Simulation summary

* amorphous SiO2 with 4.1 OH per nm², reaction O-H* + Hf(MeCp)2Me(OMe) → O-Hf(MeCp)2(OMe)* + CH4 (Hf(MeCp)2Me(OMe) = methoxo(methyl)bis(methylcyclopentadienyl)hafnium) at a full inhibitor layer of bis(dimethylamino)dimethylsilane (bound by SiMe2(NMe2)2 + H* → SiC4H12N* + C2H7N; 2.1 per nm²), less one molecule per cell,, 1.45 nm² cell, gas at 10 Pa: transition-state theory on rev-vdW-DF2//r2SCAN+rVV10 (remark: not checked against measurements; one patch of a glass that a learned potential made; the reference layer relaxed to a lower form; the slab has a lower form; with estimated vibrations) log10 of the net rate per site in s⁻¹ at 150 °C, ignoring competing reactions -8.1, log10 of the net rate per site in s⁻¹ at 250 °C, ignoring competing reactions -7.3, log10 of the net rate per site in s⁻¹ at 350 °C, ignoring competing reactions -6.7